compound	system	functional	remark	Co-N bond length in the transition state (breaking bond) [Å]	transition-state imaginary-mode wavenumber with immobile slab atoms, sign dropped [cm⁻¹]	net Bader charge of the adsorbate at the transition state [e]	ZPE correction to the forward barrier [eV]
the reaction Co(CO)3(NO)* → Co(CO)3* + NO* on Si-terminated CoSi2(111) precovered with 2.7 N(CH3)2 per nm²	1.12 nm² cell	rev-vdW-DF2	DFT didn't follow the whole path	1.83	74	-1.73	-0.05